First-principles data

| crystal | symmetry | system | theory | E_surf [J/m²] |
|---|---|---|---|---|
| CuGa2AsSe2 | Cmc21 | (010) surface, 6.8 Å film | DFT-r2SCAN | 0.30 |
| C1 Cr2 Zn1(11-20) | R-3m, no. 166 | 4.2 Å thick film | DFT-PBEsol | 2.86 |